BiCu2O2(AsO4) (Pnma)
functional: r²SCAN
RMS atomic displacement (As, a axis, 298 K): 0.077 Å
RMS atomic displacement (As, b axis, 298 K): 0.070 Å
rms displacement of As along c at 298 K: 0.075 Å
RMS atomic displacement (O, a axis, 298 K): 0.100 Å
RMS atomic displacement (O, b axis, 298 K): 0.096 Å
rms displacement of O along c at 298 K: 0.098 Å

CrVS3 (P21/m)
functional: r²SCAN
RMS atomic displacement (Cr, a axis, 298 K): 0.073 Å
RMS atomic displacement (Cr, b axis, 298 K): 0.068 Å
rms displacement of Cr along c at 298 K: 0.077 Å
RMS atomic displacement (V, a axis, 298 K): 0.089 Å
RMS atomic displacement (V, b axis, 298 K): 0.075 Å
rms displacement of V along c at 298 K: 0.080 Å

CaLaAsTe (R3m)
functional: r2SCAN+rVV10
rms displacement of Ca along c at 298 K: 0.096 Å
r.m.s. amplitude of thermal vibration of Ca transverse to the c-axis at T = 298 K: 0.103 Å
rms displacement of La along c at 298 K: 0.092 Å
r.m.s. amplitude of thermal vibration of La transverse to the c-axis at T = 298 K: 0.085 Å
rms displacement of As along c at 298 K: 0.094 Å
r.m.s. amplitude of thermal vibration of As transverse to the c-axis at T = 298 K: 0.087 Å

ZnMn(CO3)2 (R-3)
functional: r2SCAN+U
rms displacement of O along c at 298 K: 0.102 Å
r.m.s. amplitude of thermal vibration of O transverse to the c-axis at T = 298 K: 0.081 Å

KNaZnO2 (C2/c)
functional: r²SCAN
RMS atomic displacement (Zn, a axis, 298 K): 0.095 Å
RMS atomic displacement (Zn, b axis, 298 K): 0.107 Å
rms displacement of Zn along c at 298 K: 0.089 Å
RMS atomic displacement (O, a axis, 298 K): 0.116 Å
RMS atomic displacement (O, b axis, 298 K): 0.124 Å
rms displacement of O along c at 298 K: 0.102 Å

orthorhombic GdMn2O5
functional: r2SCAN+U
RMS atomic displacement (O, a axis, 298 K): 0.078 Å
RMS atomic displacement (O, b axis, 298 K): 0.071 Å
rms displacement of O along c at 298 K: 0.065 Å

vuagnatite (CaAlSiO4(OH))
functional: r²SCAN
RMS atomic displacement (H, a axis, 298 K): 0.129 Å
RMS atomic displacement (H, b axis, 298 K): 0.107 Å
rms displacement of H along c at 298 K: 0.128 Å
RMS atomic displacement (Si, a axis, 298 K): 0.056 Å
RMS atomic displacement (Si, b axis, 298 K): 0.058 Å
rms displacement of Si along c at 298 K: 0.054 Å

lithium titanyl phosphate (LiTiO(PO4)) (Pnma)
functional: r²SCAN
RMS atomic displacement (P, a axis, 298 K): 0.067 Å
RMS atomic displacement (P, b axis, 298 K): 0.058 Å
rms displacement of P along c at 298 K: 0.059 Å
RMS atomic displacement (O, a axis, 298 K): 0.088 Å
RMS atomic displacement (O, b axis, 298 K): 0.088 Å
rms displacement of O along c at 298 K: 0.081 Å